mitrofanovite Pt3Te4 (R-3m) was studied in MS-B86bl, where its mean density of states in a window of roughly ±0.4 eV centred on E_F equals 0.330 states/eV per atom. Within DFT-HSE06, Sb_{Sn} (site 5 of 5) in monoclinic Sn5Ge4Si (Cm, #8) (10% Sb-doped) is found to have a mean density of states in a window of roughly ±0.4 eV centred on E_F of 0.223 states/eV per atom. Within rMS-RPBEl, Br substituting for C in rock-salt ZrC (Fm-3m) (1 in 16) is found to have a mean density of states in a window of roughly ±0.4 eV centred on E_F of 0.223 states/eV per atom. Neutral V_{Sr} in tetragonal Sr2Cu3Se2O2 (I4/mmm, #139) (36-atom simulation cell) was studied in DFT-HSE06 (remark: doubtful: a missing or small moment may come from starting with too little spin, or none), where its mean density of states in a window of roughly ±0.4 eV centred on E_F equals 0.281 states/eV per atom. Ti_{Sc} (next to 6 S) in cubic Sc4SeS3 (Pm-3m, #221) (1-in-16 replacement) was studied in DFT-r2SCAN, where its mean density of states in a window of roughly ±0.4 eV centred on E_F equals 0.603 states/eV per atom. Within rev-vdW-DF2, Sn_{Al} in tetragonal PtNi3Al4 (I4/mmm, #139) (1-in-16 replacement) is found to have a mean density of states in a window of roughly ±0.4 eV centred on E_F of 0.423 states/eV per atom. Within DFT-PBEsol, Zn_{In} (site 2 of 2) in tetragonal Au15AgIn4 (P4/mmm, #123) (1-in-8 replacement) is found to have a mean density of states in a window of roughly ±0.4 eV centred on E_F of 0.329 states/eV per atom. Within DFT-r2SCAN, orthorhombic NbW3S2Se6 (Imm2, #44) is found to have a mean density of states in a window of roughly ±0.4 eV centred on E_F of 0.327 states/eV per atom. Within DFT-PBEsol, triclinic Ti2Nb4CN5 (P1, #1) is found to have a mean density of states in a window of roughly ±0.4 eV centred on E_F of 0.428 states/eV per atom. Li substituting for Ag (next to 10 Ag and 2 Pt) in PtAg8 (I4/mmm) (1 in 24) was studied in r2SCAN+SOC, where its mean density of states in a window of roughly ±0.4 eV centred on E_F equals 0.230 states/eV per atom. Within TM, CsCl-type RhIn (Pm-3m, #221) is found to have a mean density of states in a window of roughly ±0.4 eV centred on E_F of 0.473 states/eV per atom. Within r2SCAN+SOC, tetragonal Sr2ZnGa4Al3 (P-4m2, #115) is found to have a mean density of states in a window of roughly ±0.4 eV centred on E_F of 0.234 states/eV per atom.